SrCrP2O7 (P2_1/c, No. 14) was studied in r2SCAN+U, where its magnetic moment equals 0.00 μ_B/atom.
Within r2SCAN+rVV10, TiCuBi (Pmma, No. 51) is found to have a magnetic moment of 0.24 μ_B/atom.
Within r2SCAN, Ni2CoSe4 (C2/m, No. 12) is found to have a magnetic moment of 0.00 μ_B/atom.
GdRu2SiC (Cmcm, No. 63) was studied in r2SCAN, where its magnetic moment equals 0.00 μ_B/atom.